Computed values

| compound | space group | system | functional | remark | result |
|---|---|---|---|---|---|
| Be-substituted Pbca Hf₀.₅Zr₀.₅O₂ (antipolar orthorhombic), Be/(all cations) = 3.12%, compensating O vacancy site fraction = 1.56% | - | ε_xx = ε_yy = -2% referred to the polar phase's (001) plane, this phase's own lowest-energy orientation, one SQS realization, Zr₁₆Hf₁₅BeO₆₃ | HSE06 on r2SCAN+rVV10 geometries | not checked against measurements | theoretical band gap (counting any defect levels) 5.52 eV |
| reaction Ti(NH3)CpCl3* → Ti(HCl)(NH2)CpCl2* on N/Ti-terminated TiN(100) | - | - | harmonic transition-state theory on RPBE//rev-vdW-DF2 | the path's real top is probably higher; probably too high; only an estimate, as no saddle converged | log10 of the reverse rate coefficient in s⁻¹ at 300 °C 7.4 |
| OH-covered m-ZrO₂(001) with 7.5 nm⁻² bridge-bonded OH, after one-for-one Br-for-OH exchange of 1.9 OH nm⁻² | - | in-plane supercell area: 1.07 nm2 | rev-vdW-DF2//r2SCAN+rVV10 | - | shift of the vacuum level from the unmodified surface, relative to the potential deep in the slab 0.57 eV |
| GaMe3 adsorbed on GaN(0001), with three F for every four top Ga atoms | - | coverage 0.95 per nm², reacted: split into GaC2H6 (on F and Ga) and CH3 (on Ga), 1 Ga-C bond opened | rev-vdW-DF2//r2SCAN+rVV10 | not checked against measurements; the slab has an unscreened polarization field; other products may be lower | reactive chemisorption energy, gas-phase reference (negative = exothermic) -2.91 eV |
| the reaction HfCp2Cl2(g) + 22/7 SiH2I2(g) → HfSi(s) + 10/7 CpH(g) + SiI4(g) + 10/7 C2H4(g) + 8/7 SiI2(g) + 2 HCl(g) | - | - | optB88-vdW//rev-vdW-DF2 | this method missed its lab check, putting depositions too far uphill | ΔE_rxn (electronic) 5.12 eV; ΔG_rxn (200 °C, each gas at 1 bar) 3.23 eV; ΔG_rxn (300 °C, each gas at 1 bar) 2.82 eV; ΔG_rxn (400 °C, each gas at 1 bar) 2.41 eV |
| amorphous In-Ga-O with In:Ga = 1:2 | - | O atom (bonded to 1 In and 3 Ga; to 1 In and 2 Ga without the defect; 3.26 Å from the defect) at interstitial H (charge +1; as a hydroxyl; nearest metals Ga at 2.3 Å, Ga at 2.7 Å, In at 2.7 Å, Ga at 2.8 Å and Ga at 2.9 Å) | r²SCAN | such values missed their lab check; a learned potential made the glass; includes a lasting rearrangement of the glass | ¹⁷O quadrupole coupling C_Q (eQV_zz/h) 4.05 MHz; asymmetry parameter of the nuclear quadrupole interaction 0.28 |
| amorphous In-Ga-O with In:Ga = 3:1 | - | In atom (neighbours O at 2.03, 2.05, 2.15 and 2.21 Å; nearest metal Ga at 3.12 Å; 2.26 Å from the defect) at an O vacancy (charge +1; the missing O was bonded to 2 In and 1 Ga; nearest metals Ga at 1.7 Å, In at 2.3 Å, In at 2.4 Å, In at 3.1 Å and Ga at 3.5 Å) | HSE06 on r2SCAN geometries | a learned potential made the glass; this form is never the stable one in HSE06 | local s spin magnetization inside the PAW sphere 0.002 electrons; p-electron spin moment of the atom within its PAW sphere 0.004 electrons; n_d↑ − n_d↓ in the atom's PAW sphere 0.008 electrons |
| silicon | - | germanium-selenium pair (GeSi–SeSi), net spin moment: 0 μB for charge +2, 1 μB for charge +1 | HISS | such barriers missed their lab check, and real ones can be far lower | activation barrier for capture of an electron at charge +2, Marcus model 2.37 eV |
| zircon-type hafnium silicate | - | fluorine-titanium pair (FO–TiHf), charge 0, spin 1/2, about Cs symmetry, nucleus: Ti with 7 O at 2.01 to 2.33 Å, part of the defect and with the most spin | HSE06 | not checked against measurements; the sign means little, as η is near 1 | quadrupole coupling constant eQV_zz/h for titanium-47 -38.3 MHz; nuclear quadrupole coupling asymmetry η 0.98 |
| amorphous InGaZnO4 | - | O atom (bonded to 1 In, 1 Ga and 1 Zn; 2.95 Å from the defect) at an O vacancy holding one H (charge -1; as H on metal; the missing O was bonded to 2 Ga and 1 Zn; nearest metals Ga at 1.5 Å, Ga at 1.5 Å, Zn at 2.0 Å, Zn at 3.8 Å and In at 3.8 Å) | r²SCAN | such values missed their lab check; a learned potential made the glass; metals trap two of the electrons, and in HSE06 such forms are almost never as stable as charge +1 | ¹⁷O quadrupole coupling C_Q (eQV_zz/h) 5.33 MHz; asymmetry parameter of the nuclear quadrupole interaction 0.11 |
| Mg_i in amorphous SnO₂ | - | q = +2, midgap Fermi level, mean over the most stable site in each supercell | HSE06 on r2SCAN geometries | not checked against measurements; a learned potential made the glass | E_sol (ref. free Mg atom) -8.48 eV |
| tetragonal STO | No. 140 | chromium at the titanium position (CrTi), charge +1, spin 1/2, about C1 symmetry, nucleus: O with 1 Ti at 1.83 Å, 1 Cr at 2.11 Å and 3 Sr at 2.67 to 2.78 Å, 2.11 Å from the atom with the most spin | HSE06 | some of the distortion may be the host's own | a_iso(¹⁷O) -1.47 MHz; axial component of the ¹⁷O hyperfine tensor, (A∥ − A_iso)/2 -1.75 MHz; nuclear quadrupole coupling constant of ¹⁷O -1.95 MHz; nuclear quadrupole coupling asymmetry η 0.13; Voronoi atomic spin population ρ 0.008 electrons; atomic p spin population ρ_p (PAW sphere) 0.002 electrons |
| IrAl | No. 221 | silicon diffusion by exchange with a vacancy, occupying the Al lattice site, associated with a missing Al atom | r²SCAN | not checked against measurements; the ideal crystal is unstable in this method | solute–vacancy binding enthalpy at 0 K (positive when the pair is bound) 0.38 eV |
| rutile GeO2 | P42/mnm | Gd on Ge's site, in the growth that favours it most, with chemical potentials relative to the elements of -8.31 eV for Gd and -3.25 eV for Ge | r2SCAN with HSE06 band edges + a polaron self-interaction correction | the guest's 4f shell is frozen; not checked against measurements | formation energy at the VBM for charge state 0 5.13 eV |
| β-Si₃N₄(101̄0) with NH₂ and NH coverages of 4.5 and 4.5 nm⁻² | - | band of the symmetric N-H stretch of hydrogen-bonded NH2 bonded to Si (6 modes per cell) at the reacting site before the step N-H* + HfCl4 → N-HfCl3* + HCl, slab model with a cell area of 1.3 nm² | r2SCAN+rVV10 | such values missed their lab check in r2SCAN+rVV10; rough for a hydrogen-bonded group | anharmonic frequency (Morse estimate) 3253 cm⁻¹ |
| unsupported 6-cation-layer ZrO₂ (001) slab cleaved from the monoclinic P21/c phase | - | p(2×1), clean surfaces, 1 Ce on Zr sites per 54 Å², dopants in the top cation layer | one-shot HSE06 on r2SCAN+rVV10 orbitals and geometries | the same calculation in r2SCAN+rVV10 missed its lab check | segregation energy per Ce atom from the film center, negative if favored -0.888 eV per Ce |
| H/Si₀.₅Ge₀.₅(100)-p(2×2) (buckled dimers) at 9.8 H nm⁻², from the clean surface | - | in-plane supercell area: 1.23 nm2 | r2SCAN+rVV10 | a rebuilt layer, which a real surface needn't reach; one random arrangement of the alloy | broken back-bond count per simulation cell 4 |
| VSi2 | P6222 | B trapped at a vacancy of V, B next to 4 Si and 3 V, including the vacancy's formation, B taken from α-rhombohedral B, removed V referred to the pure element | PBEsol on rescaled r2SCAN geometries | not checked against measurements | dissolution energy neglecting zero-point vibrations 4.21 eV |
| amorphous SiOCN with 11 at.% H (Si₄₀O₄₀N₁₈C₁₀H₁₄ model) | - | reaction Si-N + HBr → Si-Br + H-N of one molecule with one Si-N bond, site picked for a low transition state and a low product: 1.75 Å bond, attacked Si coordinated by 2 O and 2 N, leaving N coordinated by 3 Si at 125°, 126° to the bond | PBE0-D3(BJ) on r2SCAN+rVV10 geometries | the glass is a bond-switching model | theoretical electronic gap of the cell at k = 0 before the gas molecule enters 6.04 eV; theoretical reactant-state energy gap of the cell at the Gamma point (molecule alongside) 6.04 eV; theoretical cell bandgap at the Γ point after the reaction 6.11 eV |
| bare Ge(100), with buckled dimers (p(2×2)) | - | surface Ge atom (bonded to 3 Ge, and to Cl of the adsorbate; 0.6 Å below the adsorbate-free surface's top heavy atom) beside intact adsorbed BCl3, coverage 0.78 per nm² | PBEsol ΔSCF on r2SCAN+rVV10 geometries | its lab check passed, but had no case like this; partly dissociated, with a bond stretched by over 18%; a 3p hole stands in for the 3d one; at best metastable, as a reacted form is lower | Ge 3d5/2 binding energy (referenced to the vacuum level of the adsorbate-free surface, calibrated to one measured line) 34.12 eV; Ge 3d5/2 core-level shift with respect to the substrate line 0.29 eV |
| amorphous oxide with a metal composition of In:Ga:Zn = 10:1:1 | - | random O atom, defect-free | r2SCAN with half a core hole | such values missed their lab check; a learned potential made the glass | site-averaged O K-edge XANES onset energy (14 sites with 3 In nearest neighbors, 0.25 Mb cross-section criterion, 1 eV broadening, energy scale aligned with the measured ZnO peak) 531.04 eV; mean O K-edge absorption threshold energy over the 7 sites coordinated to 3 In and 1 Ga (defined at 0.25 Mb, 1 eV broadening, energy axis calibrated on the measured ZnO peak) 531.82 eV; mean O K-edge absorption threshold energy over the 6 sites coordinated to 3 In and 1 Zn (defined at 0.25 Mb, 1 eV broadening, energy axis calibrated on the measured ZnO peak) 531.49 eV; site-averaged O K-edge XANES onset energy (19 sites with 4 In nearest neighbors, 0.25 Mb cross-section criterion, 1 eV broadening, energy scale aligned with the measured ZnO peak) 531.36 eV; E_centroid (O K-edge XAS, 528–548 eV, 1 eV broadening, calibrated to expt. ZnO peak, avg. of 56 sites) 538.45 eV; O K-edge absorption centroid (528–548 eV, 1 eV broadening, calibrated to the measured ZnO peak, minimum over 56 sites) 537.79 eV |
| HZO | No. 7 | yttrium-vacancy pair (YZr–VO), polar orthorhombic phase, Hf and Zr in alternate (001) planes, charge +2, spin 1/2, on the O site with 1 Hf and 2 Zr at a mean 2.11 Å, about C1 symmetry, nucleus: Hf with 7 O at 2.07 to 2.24 Å, 2.11 Å from the atom with the most spin | HSE06 | the isotropic part lacks core polarization | A_iso(¹⁷⁷Hf) -15.9 MHz; ¹⁷⁷Hf anisotropic hyperfine parameter b (A∥ = a + 2b) -0.39 MHz |
| dissociation of adsorbed MoOCl₄ into adsorbed MoCl₄ and O on CO-precovered Mo(110) (10.7 CO per nm²) | - | periodic surface cell of 1.12 square nanometres | harmonic transition-state theory on rev-vdW-DF2 | this method missed its lab check on clean surfaces' barriers; the layer rearranges into a higher form than its reference, and a lower one may exist; any barrier to entering the layer is left out; only an estimate, as no saddle converged | log10 of the reactive sticking coefficient at 300 °C, neglecting site blocking by the layer -3.9 |
| AlH2(acac) adsorbed on Al/Cu-terminated η2-CuAl(001) (axes b < c < a) | - | acac: acetylacetonate | optB88-vdW//rev-vdW-DF2 | the same calculation in rev-vdW-DF2 missed its lab check on binding energies | Gibbs free energy change on adsorption (harmonic) at 200 °C and 10 Pa -1.34 eV; Gibbs free energy change on adsorption (harmonic) at 300 °C and 10 Pa -1.02 eV; Gibbs free energy change on adsorption (harmonic) at 400 °C and 10 Pa -0.70 eV |
| amorphous oxide with a metal composition of In:Ga:Zn = 3:2:1 | - | O atom (bonded to 2 In and 1 Ga; 3.71 Å from the defect) at interstitial H (charge -1; as H on metal; nearest metals Zn at 1.7 Å, In at 1.8 Å, In at 2.6 Å, In at 3.3 Å and Ga at 3.7 Å) | r²SCAN | such values missed their lab check; a learned potential made the glass; usually not the lowest form at this charge | ¹⁷O quadrupole coupling C_Q (eQV_zz/h) 5.83 MHz; asymmetry parameter of the nuclear quadrupole interaction 0.14 |
| amorphous oxide with a metal composition of In:Ga:Zn = 4:1:1 | - | Ga atom (bonded to 4 O; 2.97 Å from the defect) at interstitial H (charge -1; as H on metal; nearest metals Zn at 1.6 Å, In at 1.9 Å, Ga at 2.8 Å, In at 2.9 Å and Ga at 3.0 Å) | r²SCAN | such values missed their lab check; a learned potential made the glass; usually not the lowest form at this charge; includes a lasting rearrangement of the glass; the sign means little, as η is near 1 | C_Q(⁷¹Ga) 15.8 MHz; asymmetry parameter of the nuclear quadrupole interaction 0.96 |
| gas-phase dissociative ionization e⁻ + MoCl5(SMe) → MoCl5 + SMe⁺ (rearranged) + 2 e⁻ | - | - | ωB97M-V//ωB97X-D3(BJ) | not checked against measurements; spin-contaminated | E_th (thermochemical, 0 K) 8.58 eV |
| vacancy-compensated Lu-doped HfO₂ (monoclinic, P21/c) with 6.25% Lu on cation sites and 1.56% vacancies on O sites | - | ε_xx = ε_yy = -2% referred to the polar phase's (111) plane, this phase's own lowest-energy orientation, one SQS realization, Hf₃₀Lu₂O₆₃ | r2SCAN+rVV10 | the monoclinic phase is strongly distorted | cell volume per cation 34.28 Å^3; mean in-plane stress (tensile positive) -2.9 GPa |
| amorphous oxide with a metal composition of In:Ga:Zn = 1:1:2 | - | Ga atom (neighbours O at 1.81, 1.84 and 1.85 Å; H at 1.69 Å; nearest metal Zn at 2.87 Å; 1.69 Å from the defect) at an O vacancy with one H 3.4 Å away (charge -1; as H on metal; the missing O was bonded to 1 Ga and 3 Zn; the metals nearest to the vacant site are Zn at 1.5 Å, Ga at 1.6 Å, Zn at 2.8 Å, Zn at 3.3 Å and Zn at 3.4 Å) | r2SCAN ΔSCF | not checked against measurements; a learned potential made the glass; metals trap two of the electrons, and in HSE06 such forms are almost never as stable as charge +1; without the cell's charged background, about 0.2 eV higher per unit of positive charge | ΔBE(Ga 2p) relative to the Ga mean in the defect-free film 0.37 eV |
| Si at the coincidence boundary between Rh (111) and TiN (001) | - | A = 1.00 nm² per solute, coincidence lattice of 16:11 surface meshes, azimuthal rotation 4.3°, TiN strained by 2.4% and -0.8% | PBEsol | the same calculation in r2SCAN missed its lab check; an idealized interface, with no sites tried inside the TiN | change in Griffith work of interfacial separation per solute atom (Rice-Wang, negative if embrittling), solute on the rhodium fracture surface -0.30 eV |
| TS2 of the F⁻-mediated Si-Si bond cleavage in water for the silicon model cluster SiF₃-Si(OH)₃ | - | 3 further explicit waters, etchant at 1 mol/L, associative path; at this point: Si-O forms and H transfer | B3LYP-D4/C-PCM | - | silicon–silicon separation along the bond to the leaving group 2.404 Å; imaginary-mode frequency ν_i (magnitude) 311 cm⁻¹; internuclear distance of the nascent Si–O bond 1.881 Å; angle of the bond being formed to the leaving-group bond 84 deg |
| galena (lead(II) sulfide) | - | hydrogen at the sulfur position (HS) | HSE06 | - | nearest-neighbour H–Pb distance, charge state +1 2.26 Å; Δr(H) from the lattice site, q = +1 0.96 Å |